DFT results

MoSi2-type AlAu2, at the r2SCAN equilibrium geometry by DFT (r2SCAN) (remark: the lattice has imaginary phonons at 295 K in one or more functionals) => Fermi velocity averaged over the Fermi surface 13.1 ×10⁵ m/s
Mo3Re2C (P4132), r2SCAN structure by r2SCAN + SOC => Fermi velocity averaged over the Fermi surface 1.67 ×10⁵ m/s
orthorhombic Al2Si2Sr3 (No. 71), r2SCAN-relaxed structure, a < b < c by hybrid DFT (HSE06) => Fermi velocity averaged over the Fermi surface 5.41 ×10⁵ m/s
orthorhombic NbNiP2 (No. 62), r²SCAN geometry, b < a < c setting by DFT (r2SCAN) => Fermi velocity averaged over the Fermi surface 3.95 ×10⁵ m/s